First-principles data

Ag2PtF8 (No. 12) by DFT (r2SCAN) -> C46 -2.4 GPa
C3H7NO7Zn (P212121) by r2SCAN+rVV10 -> theoretical minimum direct band gap 4.81 eV